Simulation summary

With ωB97M-V/SMD//B3LYP-D4 with 12 explicit outer waters, we obtain for [Fe(C6H15NO3)(H2O)5]³⁺(aq) (octahedral, sextet, ligand bound by 1 alcohol O, protonated at alcohol O ×2 and amine N; ligand, in any protonation state: triethanolamine) a total IAO charge on the outer water molecules of 0.56 e. With LAK ΔSCF on r2SCAN geometries, we obtain for a metal with a share of the trapped electrons at an O vacancy holding one H (charge -1; with two electrons trapped on metals) in amorphous In-Ga-Zn oxide (In:Ga:Zn = 2:3:1) (remark: not checked against measurements; a learned potential made the glass; without the cell's charged background, about 0.2 eV higher per unit of positive charge; some sites may ionize in a larger cell; some sites aren't minima in HSE06; some sites include a lasting rearrangement of the glass; most sites are probably less stable than at charge +1) a mean shift in In 3d core-electron binding energy (ΔCEBE) across the 6 sites whose first coordination shell is 3 O, measured from the In average in the defect-free film of -0.59 eV, a mean shift in In 3d core-electron binding energy (ΔCEBE) across the 14 sites whose first coordination shell is 4 O, measured from the In average in the defect-free film of -0.39 eV and a mean shift in In 3d core-electron binding energy (ΔCEBE) across the 3 sites whose first coordination shell is 5 O, measured from the In average in the defect-free film of -0.44 eV. Calculations on F on O's site next to a vacancy of O in α-quartz GeO2 [P3121] (in its lowest form at each charge) with DD-r2SCAN (remark: not checked against measurements) yield an algebraically smallest eigenvalue of Pij, the elastic dipole tensor, in the +1 charge state with EF at the valence-band edge (positive if the crystal expands) of -5.0 eV, an intermediate principal value of the force dipole tensor (elastic dipole, positive for dilation of the crystal) in the +1 charge state, EF at the valence band top of -4.3 eV and a highest elastic dipole principal value for the defect with charge +1, Fermi level at the top of the valence band (expansion positive) of 1.3 eV. With r²SCAN, we obtain for an O atom (neighbours Zn at 1.91 Å (which has 4 O), Zn at 1.96 Å (4 O), In at 2.07 Å (4 O); 4.51 Å from the defect) at an O vacancy holding one H (charge 0; as H on metal; the missing O was bonded to 2 In and 2 Zn; nearest metals In at 2.0 Å, Zn at 2.1 Å, Zn at 2.3 Å, In at 2.6 Å and Zn at 2.7 Å) in amorphous In-Zn oxide (In:Zn = 1:3) (remark: a learned potential made the glass; it may ionize in a larger cell; this form is never the stable one in HSE06) a spin-up minus spin-down s-electron count in the atomic PAW sphere of 0.006 electrons and an α minus β p-electron population in the atom's PAW sphere of 0.058 electrons. With r²SCAN, we obtain for a Ga atom (with a share of the trapped electrons; neighbours O at 1.94, 1.98, 2.07 and 2.25 Å; nearest metal Zn at 2.53 Å; 1.91 Å from the defect) at an O vacancy holding one H (charge -1; as H on metal; the missing O was bonded to 1 In, 1 Ga and 2 Zn; nearest metals Zn at 1.3 Å, Ga at 1.9 Å, Zn at 1.9 Å, In at 2.6 Å and Ga at 3.2 Å) in a-InGaZnO4 model prepared by cooling at 3 K/ps (remark: a learned potential made the glass; it may ionize in a larger cell; metals trap two of the electrons, and in HSE06 such forms are almost never as stable as charge +1) a change in atomic-sphere s occupancy Δns (same atom, with the defect minus without) of 0.15. With r2SCAN on r2SCAN+rVV10 geometries, we obtain for a surface O atom (bonded to H and 2 Ga; level with the adsorbate-free surface's top heavy atom) beside the adsorbed product of the step H2O → OH* + H* (H2O dissociates at a bond to H) on bare β-Ga2O3(010) (coverage 0.73 per nm²) (remark: the surface is metastable, as it has a lower form; the product may have lower forms) a Bader atomic charge q(O) in the electronic ground state of -1.28 e and a Bader charge on core-ionised O, counting the hole's positive charge of -0.81 e. Calculations on AlH3F* + ZrF3* → ZrHF3* + AlH2F* over Al-terminated ZrAl3(110) in the D0_23 structure with RPBE//rev-vdW-DF2 (remark: this method puts whole depositions too far uphill) yield a ΔrE for separately adsorbed species of -0.71 eV. With r²SCAN, we obtain for an O atom (bonded to 3 Ga; 3.42 Å from the defect) at an O vacancy (charge +2; the missing O was bonded to 2 Ga and 1 Zn; nearest metals Ga at 2.0 Å, Ga at 2.1 Å, Zn at 2.5 Å, Ga at 3.6 Å and Zn at 3.7 Å) in amorphous Ga-Zn oxide (Ga:Zn = 5:1) (remark: not checked against measurements; a learned potential made the glass; without the cell's charged background, about 0.2 eV higher per unit of positive charge; with the core hole its sign may differ) an initial-state contribution to the O 1s binding energy shift from the average over O atoms in the defect-free film of 0.22 eV and an initial-state chemical shift of the O 1s XPS binding energy from the same atom's defect-free value of 0.33 eV. Calculations on an extra Ca atom in amorphous SiOCN with 11% H (charge 0, mean over cells' lowest sites) with r2SCAN+rVV10 on r2SCAN geometries (remark: not checked against measurements; the glass is a bond-switching model) yield an incorporation energy with respect to bulk Ca of -1.87 eV and a solution energy relative to a free calcium atom of -4.11 eV. With detailed balance with unit sticking on r2SCAN+rVV10//rev-vdW-DF2, we obtain for NO adsorbed on Si/Ti-terminated C54-TiSi2(131) (axes a < b < c) (remark: the same calculation in rev-vdW-DF2 missed its lab check on binding energies) a log10(kd/s⁻¹) for desorption at 200 °C of -22.8, a log10(kd/s⁻¹) for desorption at 300 °C of -15.8 and a log10(kd/s⁻¹) for desorption at 400 °C of -10.9. Calculations on the reaction N-H* + VCl4 → N-VCl3* + HCl (first ligand exchange) on β-Si3N4(0001), surface coverage 6.0 NH2 nm⁻² and 6.0 NH nm⁻² (1.50 nm² cell) with transition-state theory on rev-vdW-DF2//r2SCAN+rVV10 (remark: r2SCAN+rVV10 missed its lab check on barriers; a lower path may exist) yield a lg(r/s⁻¹) per free surface site, gas → TS, 1 Torr, 100 °C of -0.1, a lg(r/s⁻¹) per free surface site, gas → TS, 1 Torr, 200 °C of 0.0, a lg(r/s⁻¹) per free surface site, gas → TS, 1 Torr, 300 °C of 0.1, a lg(r/s⁻¹) per free surface site, gas → TS, 1 Torr, 400 °C of 0.2, a base-10 logarithm of the rate constant (s⁻¹) at 100 °C, with the adsorbed state as the initial state of 2.6 and a base-10 logarithm of the rate constant (s⁻¹) at 200 °C, with the adsorbed state as the initial state of 4.8. Calculations on interstitial Au in zinc-blende ZnSe [F-43m] with DD-RSH-CAM (remark: a lower state may be missing; spin-orbit coupling matters here, and is left out; less sure for a partly filled d or f shell; a charge may not be stable; this method missed its lab check) yield a trap level Et − Ev (1+/0) of 2.91 eV, a trap depth Ec − Et (1+/0) of 0.17 eV, a trap level Et − Ev (0/1-) of 2.94 eV and a trap depth Ec − Et (0/1-) of 0.14 eV.